With DFT (PBEsol), we obtain for neutral titanium on the tantalum site in orthorhombic TiTaAl4 (Imma, orthorhombic) (simulation box of 24 atoms) an avg. 1NN radial relaxation around the defect (+ outward, − inward) of -0.009 angstrom and a largest atomic shift in the host crystal of 0.018 angstrom.

With PBE+D3(BJ), we obtain for neutral tellurium on the sulfur site in trigonal ordered MoS0.5SeTe0.5 (P3m1, trigonal) (biaxial ε∥ = +1.6% on (0001), 24 atoms/cell) an avg. 1NN radial relaxation around the defect (+ outward, − inward) of 0.080 angstrom and a largest atomic shift in the host crystal of 0.083 angstrom.

Calculations on a neutral vacant zirconium site in tetragonal ordered BaHf0.5Zr0.5O3 (P4/mmm, tetragonal) (simulation box of 40 atoms) with DFT (PBEsol) yield an avg. 1NN radial relaxation around the defect (+ outward, − inward) of 0.104 angstrom and a largest atomic shift in the host crystal of 0.184 angstrom.

With DFT-LDA, we obtain for neutral tin on the hafnium site (site 3 of 3) in trigonal SnHf3O8 (P3m1, trigonal) (simulation box of 36 atoms) an avg. 1NN radial relaxation around the defect (+ outward, − inward) of -0.004 angstrom and a largest atomic shift in the host crystal of 0.021 angstrom.

With DFT-LDA, we obtain for neutral indium on the arsenic site (site 1 of 5) in orthorhombic ordered In0.375Ga0.625As (Amm2, orthorhombic) (simulation box of 32 atoms) an avg. 1NN radial relaxation around the defect (+ outward, − inward) of 0.099 angstrom and a largest atomic shift in the host crystal of 0.155 angstrom.

With DFT (PBE), we obtain for a neutral B vacancy in TaWB2 (R-3m) (28-atom cell) an avg. 1NN radial relaxation around the defect (+ outward, − inward) of 0.052 angstrom and a largest atomic shift in the host crystal of 0.067 angstrom.

Calculations on a neutral Sr vacancy in cubic SrTiO3 (Pm-3m) (35-atom cell) with DFT (PBEsol) yield an avg. 1NN radial relaxation around the defect (+ outward, − inward) of 0.077 angstrom and a largest atomic shift in the host crystal of 0.091 angstrom.

Calculations on a neutral vacant titanium site in tetragonal TiN (I4/mmm, tetragonal) (biaxial ε∥ = +3.6% on (001), 32 atoms/cell) with DFT (PBE) yield an avg. 1NN radial relaxation around the defect (+ outward, − inward) of 0.062 angstrom and a largest atomic shift in the host crystal of 0.083 angstrom.

Calculations on a neutral C vacancy in Ti4Cr2CN (P-3m1) (32-atom cell) with DFT (PBE) yield an avg. 1NN radial relaxation around the defect (+ outward, − inward) of 0.069 angstrom and a largest atomic shift in the host crystal of 0.075 angstrom.

Calculations on a neutral vacant nitrogen site in trigonal Ga2NAs (P3m1, trigonal) (simulation box of 36 atoms) with r2SCAN meta-GGA yield an avg. 1NN radial relaxation around the defect (+ outward, − inward) of -0.253 angstrom and a largest atomic shift in the host crystal of 1.675 angstrom.

Calculations on a neutral Fe vacancy in B2 CoFe (Pm-3m) (32-atom cell) with DFT (PBE) yield an avg. 1NN radial relaxation around the defect (+ outward, − inward) of -0.014 angstrom and a largest atomic shift in the host crystal of 0.025 angstrom.

Calculations on neutral titanium on the silicon site (site 2 of 2) in orthorhombic TiSi3O8 (Cmmm, orthorhombic) (simulation box of 24 atoms) with DFT (PBEsol) yield an avg. 1NN radial relaxation around the defect (+ outward, − inward) of 0.109 angstrom and a largest atomic shift in the host crystal of 0.161 angstrom.

With DFT (PBEsol), we obtain for neutral magnesium on the tellurium site (next to 3 Mg and 1 Zn) in trigonal MgZn5Se3Te3 (P3m1, trigonal) (simulation box of 36 atoms) an avg. 1NN radial relaxation around the defect (+ outward, − inward) of 0.017 angstrom and a largest atomic shift in the host crystal of 0.345 angstrom.

Calculations on a neutral vacant gallium site (site 2 of 2) in defect chalcopyrite CdGa2Te4 (I-4, tetragonal) (simulation box of 35 atoms) with DFT (PBE) yield an avg. 1NN radial relaxation around the defect (+ outward, − inward) of -0.554 angstrom and a largest atomic shift in the host crystal of 0.800 angstrom.

With DFT (PBEsol), we obtain for a neutral vacant lithium site in hexagonal LiHg3 (P6_3/mmc, hexagonal) (biaxial ε∥ = +1.2% on (0001), 24 atoms/cell) an avg. 1NN radial relaxation around the defect (+ outward, − inward) of -0.032 angstrom and a largest atomic shift in the host crystal of 0.054 angstrom.

Calculations on a neutral vacant oxygen site in high-pressure rhombohedral KO3Cl (simulation box of 45 atoms) with r2SCAN meta-GGA yield an avg. 1NN radial relaxation around the defect (+ outward, − inward) of -0.161 angstrom and a largest atomic shift in the host crystal of 0.247 angstrom.

With DFT (PBEsol), we obtain for neutral boron on the antimony site in monoclinic In2BSbAs2 (Cm, monoclinic) (simulation box of 30 atoms) an avg. 1NN radial relaxation around the defect (+ outward, − inward) of -0.523 angstrom and a largest atomic shift in the host crystal of 0.806 angstrom.

With r2SCAN meta-GGA, we obtain for a neutral vacant aluminum site (10-fold site) in monoclinic ThFe4Al8 (C2/m, monoclinic) (simulation box of 26 atoms) an avg. 1NN radial relaxation around the defect (+ outward, − inward) of -0.028 angstrom and a largest atomic shift in the host crystal of 0.080 angstrom.

With DFT (PBEsol), we obtain for neutral germanium on the silicon site (site 1 of 2) in trigonal SnGe9Si2 (P3m1, trigonal) (simulation box of 36 atoms) an avg. 1NN radial relaxation around the defect (+ outward, − inward) of 0.043 angstrom and a largest atomic shift in the host crystal of 0.046 angstrom.

With DFT (PBEsol), we obtain for a neutral vacant scandium site in rhombohedral ordered Sc0.5In0.25Ga0.25N (R-3m, rhombohedral) (simulation box of 32 atoms) an avg. 1NN radial relaxation around the defect (+ outward, − inward) of 0.117 angstrom and a largest atomic shift in the host crystal of 0.128 angstrom.

Calculations on neutral copper on the aluminum site (next to 3 Cu and 3 Pt) in trigonal PtCuAl3 (P3m1, trigonal) (simulation box of 30 atoms) with DFT (PBE) yield an avg. 1NN radial relaxation around the defect (+ outward, − inward) of 0.030 angstrom and a largest atomic shift in the host crystal of 0.082 angstrom.

With DFT (PBEsol), we obtain for a neutral vacant silicon site (site 2 of 2) in tetragonal ordered Hf0.5Zr0.5SiO4 (I-4, tetragonal) (simulation box of 24 atoms) an avg. 1NN radial relaxation around the defect (+ outward, − inward) of 0.196 angstrom and a largest atomic shift in the host crystal of 0.207 angstrom.

With rVV10, we obtain for a neutral vacant tellurium site (next to 3 Bi) in rhombohedral GeBi2Te4 (R3m, rhombohedral) (simulation box of 28 atoms) an avg. 1NN radial relaxation around the defect (+ outward, − inward) of -0.130 angstrom and a largest atomic shift in the host crystal of 0.184 angstrom.

Calculations on a neutral As vacancy (site 2 of 5) in In3Ga3As5Sb (P3m1) (48-atom cell) with r2SCAN meta-GGA yield an avg. 1NN radial relaxation around the defect (+ outward, − inward) of -0.268 angstrom and a largest atomic shift in the host crystal of 0.613 angstrom.